Computed values

crystal & space group & case & functional & substitution energy [eV] \\
\hline
Pt$_{3}$Se$_{8}$Sn & C2/m, no. 12 & Ga incorporated on the Pt sublattice (site 1 of 2), 1 out of 6 & optB88-vdW & 0.06 \\